Computed values

Q: What does a collision-limit estimate on ωB97M-V//PBE0-D3(BJ) give for the gas-phase reaction AlMe2 → AlMe + Me (remark: not checked against measurements)?
A: The log10 of an upper bound on the high-pressure rate constant in s⁻¹ (200 °C) is -2.8, the log10 of an upper bound on the high-pressure rate constant in s⁻¹ (300 °C) is 0.6 and the log10 of an upper bound on the high-pressure rate constant in s⁻¹ (400 °C) is 3.0.

Task: estimate the scalar-relativistic ωB97M-V result for a neutral Sn atom interacting with a neutral Pt atom in vacuum (for the lowest-energy unrestricted determinant found) (remark: unlike r2SCAN's).
Answer: net number of unpaired spins (0.6 Å apart) 2

Task: estimate the HISS result for near-interfacial V_O defect with one N atom added, a-HfO$_{2}$ on a-In$_{3}$GaZn$_{2}$O$_{8}$ (d$_{int}$ = 0.1 Å (in a-HfO$_{2}$, from interface #1)) (remark: one site in one model; shallow levels aren't counted; includes a wider rearrangement of the stack).
Answer: stable charge with the Fermi level at the VBM of amorphous In3GaZn2O8 4 e and stable charge with the Fermi level at the CBM of amorphous In3GaZn2O8 -1 e

Task: estimate the r2SCAN+rVV10 result for rutile TiO2 with 5 Ge for Ti in 8 formula units (one quasi-random cell, stress-free, space group Immm, the ideal rutile cell's axes a ≤ b) (remark: this method missed its lab check; undoped rutile TiO2 comes out much too soft).
Answer: soft-mode frequency along a 81 cm-1, soft-mode frequency along b 81 cm-1, soft-mode frequency along c 394 cm-1, soft-mode share of the ionic permittivity along a 0.13, soft-mode share of the ionic permittivity along b 0.13 and soft-mode share of the ionic permittivity along c 0.84